Computed values

## fluorine incorporated in place of oxygen in an amorphous In-Ga-O network (In-to-Ga ratio of 3 to 1), at an O site originally bonded to Ga at 1.89 Å, Ga at 1.98 Å, In at 2.15 Å, In at 2.45 Å, Fermi level at the conduction band minimum, against ½F2 and ½O2
DD-PBE0 results
remark: a learned potential made the glass; not checked against measurements; one site in one model; includes a lasting rearrangement of the glass
charged-state formation energy (q = +1): -0.83 eV

## N* on Ru(0001) with 5.9 pre-adsorbed Cl* per nm², 1.02 nm² cell
RPBE//rev-vdW-DF2 results
remark: the same calculation in rev-vdW-DF2 missed its lab check on clean surfaces
formation energy ΔE_f with respect to gaseous NH3 and H2: 0.59 eV
change in adsorption energy relative to the clean surface (positive = weaker binding): 0.54 eV

## O_i in the interfacial region of HfO2 on Si(001), 0.6 Å into the Si from interface 2, the lower (001) face of Si against HfO2, bonded to 2 Si at charge 0, bonded to 1 Hf + 1 Si at charge -2, Fermi level at the VBM of Si, against O2 molecules
HSE results
remark: one site in one model; its rebonding leaves an atom further out short of a bond; its depth differs with its charge; not checked against measurements
ΔH_f (q = -2): -0.99 eV

## one water molecule incorporated either molecularly or dissociatively (two OH) in amorphous InGaO of composition In:Ga = 1:5, at a site beside a void where it rests at charge 0 as two hydroxyls, with O bonded to Ga at 1.97 Å, Ga at 2.12 Å, and O bonded to Ga at 1.93 Å, In at 2.17 Å, Fermi level at the conduction band minimum, against water vapour
HSE06 (relaxed in HSE06) results
remark: a learned potential made the glass; not checked against measurements, and a related check on crystals missed; without dispersion; one site in one model
charged-state formation energy (q = 0): -0.81 eV

## CFO adsorbed on the Ir(100) surface
r2SCAN+rVV10//rev-vdW-DF2 results
remark: the same calculation in rev-vdW-DF2 missed its lab check
formation energy relative to H2O(g), CH4(g), HF(g) and H2(g): 1.28 eV

## As on Al's site near the interface of Al2O3 on cation-terminated In0.5Ga0.5As(001), 1.5 Å into the amorphous Al2O3 from interface 1, the upper cation-terminated (001) face of In0.5Ga0.5As against Al2O3, at a site bonded to 4 O, Fermi level at the VBM of In0.5Ga0.5As, against grey As and fcc Al
HSE results
remark: one site in one model; not converged with the cell's size; a hybrid's energy for a metal is a doubtful reference; not checked against measurements
ΔH_f (q = -1): 5.54 eV

## SiClOCH3 adsorbed on Si-terminated ZrSi2(021) (axes c < a < b)
RPBE//rev-vdW-DF2 results
remark: the same calculation in rev-vdW-DF2 missed its lab check
formation energy against CH4(g), H2O(g), SiH4(g), HCl(g) and H2(g): -0.44 eV

## Zn-for-Si substitution near the interface of a-SiO2 capping a-InGaZnO4 (model 2), 0.9 Å into the amorphous SiO2 from interface 2, at a site bonded to 4 O, Fermi level at the VBM of amorphous InGaZnO4, against hcp Zn and Si
HSE results
remark: one site in one model; includes a wider rearrangement of the stack; a hybrid's energy for a metal is a doubtful reference; not checked against measurements
ΔH_f (q = -1): 8.59 eV

## interstitial O in non-crystalline Ga-Zn oxide of metal ratio Ga:Zn = 2:1, at a site where it rests at charge 0 as a peroxide ion, with O bonded to Ga at 1.90 Å, and O bonded to Zn at 2.05 Å, Zn at 2.08 Å, Ga at 2.19 Å, Fermi level at the conduction band minimum, against ½O2
HISS results
remark: a learned potential made the glass; not checked against measurements, and a related check on crystals missed; one site in one model; includes a lasting rearrangement of the glass
charged-state formation energy (q = -2): -2.52 eV

## AlClI3 adsorbed on Al-terminated D023-ZrAl3(110)
r2SCAN+rVV10//rev-vdW-DF2 results
remark: the same calculation in rev-vdW-DF2 missed its lab check; some starts fell apart, so it may be short-lived
reaction energy to form it from solid aluminum and gaseous HCl, HI and H2: -6.25 eV

## interstitial H in amorphous In-Ga-Mg oxide (In:Ga:Mg = 1:1:1), mean over sites, Fermi level at the conduction band minimum, against ½H2
r²SCAN results
remark: a learned potential made the glass; not checked against measurements; some of its traps are shallow in r2SCAN, and may ionise in a larger cell
charged-state formation energy (q = -1): 0.53 eV

## P on Si's site near the interface of SiO2 on Si(001) (model 3), 1.5 Å into the amorphous SiO2 from interface 2, at a site bonded to 4 O, Fermi level at the VBM of Si, against black P and Si
r²SCAN results
remark: one site in one model; includes a wider rearrangement of the stack; not checked against measurements
ΔH_f (q = 0): 4.38 eV

## CH3CCHCCH3 adsorbed on Al/Cu-terminated θ-CuAl2(101)
r2SCAN+rVV10//rev-vdW-DF2 results
remark: the same calculation in rev-vdW-DF2 missed its lab check; the surface itself rearranges
formation energy ΔE_f with respect to gaseous CH4 and H2: 5.49 eV

## Si vacancy near the Al2O3/4H-SiC(0001) interface, 4.0 Å into the 4H-SiC from interface 2, the C face, (000-1), of 4H-SiC against Al2O3, at a site bonded to 4 C, Fermi level at the VBM of 4H-SiC, against Si
HISS results
remark: one site in one model; the defect moves or rebonds away from this site; includes a wider rearrangement of the stack; involves a charge that breaks a bond of the interface's own; not checked against measurements
ΔH_f (q = 0): 7.47 eV

## Rh(cyclo[C(CHCH3)CHCHCHCH])(cod) adsorbed on Rh(211), cod: 1,5-cyclooctadiene
optB88-vdW//rev-vdW-DF2 results
remark: the same calculation in rev-vdW-DF2 missed its lab check; a bond is so stretched that an adsorbate may be little more than its pieces; an adsorbate's ring lies on the surface, and has nearly left its metal; some starts fell apart, so it may be short-lived
ΔE_f (vs. Rh(s), CH4(g), H2(g)): 11.27 eV

## Zn(C2H5) adsorbed on the Pt(111) surface
RPBE//rev-vdW-DF2 results
remark: the same calculation in rev-vdW-DF2 missed its lab check
ΔE_f (vs. Zn(s), CH4(g), H2(g)): 0.62 eV